Calculated properties

Within HSE06, In2GeSTe2 in P3m1 is found to have a volume of 27.5 A^3/atom.